DFT results

According to r²SCAN+rVV10, the reaction [C2H3O2]* + Hf(NO3)4 → NO3* + [C2H3O2]Hf(NO3)3* at a full inhibitor layer of acetic acid (bound by AcOH + OH* → C2H3O2* + H2O; 6.7 per nm²), less one molecule per cell, on a-HfO2 with an OH site density of 6.7 sites/nm² (1.19 nm² cell) (remark: not checked against measurements; from a constrained structure, not a true saddle; one patch of a glass that a learned potential made) has a transition-state energy (relative to the separated reactants) of -0.01 eV and an activation barrier (from the adsorbed state) of 1.63 eV.